3C-SiC:B (F-43m, [B] = 3.0×10²¹ cm⁻³, 6.25% of C sites), periodic neutral impurities, r2SCAN lattice of the undoped host, spin-orbit coupling neglected / LAK on r2SCAN geometries (remark: not checked against measurements) / energy shift on doping of the lowest component of the split conduction band minimum 0.111 eV / Bloch spectral weight of the lowest-lying level of the split CB edge 67 % / shift of the second-lowest split CBM level upon doping 0.167 eV / spectral weight carried by the second-lowest level arising from the conduction-band-edge splitting 33 %
SiC (polytype 4H, P63mc) with 7.6×10²⁰ cm⁻³ of As impurities at 1.56% occupancy of the C sublattice, neutral dopants periodically arranged on hexagonal sites (4 Si neighbors, symmetry 3m), undoped lattice constants from r2SCAN, SOC omitted / r²SCAN (remark: not checked against measurements; another form is close in energy, and other methods may prefer it) / energy shift on doping of the lowest component of the split conduction band minimum -0.257 eV / Bloch spectral weight of the lowest-lying level of the split CB edge 27 % / shift of the second-lowest split CBM level upon doping -0.003 eV / spectral weight carried by the second-lowest level arising from the conduction-band-edge splitting 72 %
2H-WS2 (P63/mmc) with a substitutional Cl_S density of 3.7×10²⁰ cm⁻³ (1% of the S sublattice), layered crystal in bulk form, neutral dopant superlattice, r2SCAN+rVV10 cell parameters of the undoped host, SOC excluded / LAK on r2SCAN+rVV10 geometries (remark: not checked against measurements; its carriers are neither clearly free nor bound; the conduction band edge is ill-defined) / shift ΔE of the lowest CBM-derived majority-spin level upon doping -0.120 eV / fraction of the majority-spin conduction-band-edge spectral weight in the lowest of its split levels 54 % / dopant-induced energy shift of the second-lowest level arising from conduction-band-edge splitting in the majority-spin channel 0.037 eV / spectral weight of the second-lowest level into which the conduction band edge splits (majority spin) 38 %
3C polytype of SiC (F-43m) in which phosphorus substitutes for 0.926% of the carbon atoms (4.5×10²⁰ dopants per cm³), periodic neutral impurities, r2SCAN lattice of the undoped host, spin-orbit coupling neglected / LAK on r2SCAN geometries (remark: not checked against measurements) / energy shift on doping of the lowest component of the split conduction band minimum -0.131 eV / Bloch spectral weight of the lowest-lying level of the split CB edge 33 % / shift of the second-lowest split CBM level upon doping -0.020 eV / spectral weight carried by the second-lowest level arising from the conduction-band-edge splitting 67 %
ZnO (P63mc) with Sb on 6.25% of the Zn sites (2.6×10²¹ cm⁻³), periodic array of neutral dopants, at the undoped r2SCAN lattice, site symmetry 1, no spin-orbit coupling / r²SCAN (remark: not checked against measurements; another form is close in energy, and other methods may prefer it) / energy shift on doping of the lowest component of the split conduction band minimum -1.668 eV / Bloch spectral weight of the lowest-lying level of the split CB edge 16 % / shift of the second-lowest split CBM level upon doping 0.685 eV / spectral weight carried by the second-lowest level arising from the conduction-band-edge splitting 65 %
4H polytype of SiC (P6₃mc) with phosphorus substituted for 2.08% of its carbon atoms (1.0×10²¹ dopants per cm³), neutral dopants periodically arranged on hexagonal sites (4 Si neighbors, symmetry 3m), undoped lattice constants from r2SCAN, SOC omitted / LAK on r2SCAN geometries (remark: not checked against measurements; another form is close in energy, and other methods may prefer it) / energy shift on doping of the lowest component of the split conduction band minimum -0.332 eV / Bloch spectral weight of the lowest-lying level of the split CB edge 27 % / shift of the second-lowest split CBM level upon doping -0.046 eV / spectral weight carried by the second-lowest level arising from the conduction-band-edge splitting 72 %
heavily N-doped diamond (Fd-3m, doping concentration 1.4 × 10²¹ cm⁻³, 0.781% of C lattice sites), periodically repeated neutral impurity with 3m point symmetry, at the pure host's r2SCAN lattice constants, SOC not included / LAK on r2SCAN geometries (remark: not checked against measurements) / doping-induced energy shift of the lowest sublevel of the split minority-spin conduction band minimum -0.351 eV / minority-spin spectral weight of the lowest CBM sublevel 28 % / energy of the second-lowest minority-spin CBM-derived level relative to the undoped CBM -0.045 eV / spectral weight of the second-lowest CBM-derived level (minority spin) 49 % / shift on doping of the third-lowest level into which the conduction band edge splits (minority spin) 0.361 eV / spectral weight of the third-lowest level into which the conduction band edge splits (minority spin) 20 %
GaN (P63mc) at a doping level of 2.7×10²¹ cm⁻³ (6.25% substitution of N by S), periodic neutral impurities, r2SCAN lattice of the undoped host, spin-orbit coupling neglected / TASK on r2SCAN geometries (remark: not checked against measurements; its carriers are neither clearly free nor bound; the conduction band edge is ill-defined) / energy shift on doping of the lowest component of the split conduction band minimum -0.412 eV / Bloch spectral weight of the lowest-lying level of the split CB edge 71 % / shift of the second-lowest split CBM level upon doping 1.111 eV / spectral weight carried by the second-lowest level arising from the conduction-band-edge splitting 22 %